At the DFT (r2SCAN) level, Ga4NAs2Sb (I-42m) shows a m_e* of 0.05 mₑ.
According to hybrid DFT (HSE06), LiCu2TaSe2S2 (P2) (remark: doubtful) has a m_e* of 0.96 mₑ.
At the r²SCAN+rVV10 level, CrPO5 (P4/n) (remark: doubtful) shows a m_e* of 2.32 mₑ.
According to r²SCAN+D3(BJ), a nanosheet of InGaS3 (Cmc2_1) (1 ML) has a m_e* of 0.41 mₑ.
According to BEEF-vdW, CdSn5Te5S (Cm) (remark: doubtful: the gap is so narrow that the bands may be inverted) has a m_e* of 0.25 mₑ.
According to DFT-LDA, Tl2SeBr6 (I4/m) has a m_e* of 0.50 mₑ.
According to DFT (r2SCAN), YInV2O8 (I-4m2) has a m_e* of 2.00 mₑ.
According to DFT-LDA, W2S3Te (C2/m) has a m_e* of 0.55 mₑ.
According to DFT (PBEsol), K2CdGeS4 (I-42m) has a m_e* of 0.55 mₑ.
At the DFT-LDA level, BaSrAg2Au2Sn2Se8 (P2) shows a m_e* of 0.30 mₑ.
At the MS-B86bl level, InAt3 (C2/m) shows a m_e* of 0.18 mₑ.
According to HSE12, Cd3HgSe2S2 (Amm2) has a m_e* of 0.12 mₑ.
At the r²SCAN+D3(BJ)+SOC level, CsAsH (C2/m) shows a m_e* of 0.48 mₑ.
At the DFT (r2SCAN) level, Ag3AuAl4S2Te6 (P1) shows a m_e* of 0.15 mₑ.
At the hybrid DFT (HSE06) level, Li2BaSiSSe3 (Cm) shows a m_e* of 0.39 mₑ.
At the HISS+SOC level, a nanosheet of CaBiBS4 (C2/m) (2-layer) shows a m_e* of 0.56 mₑ.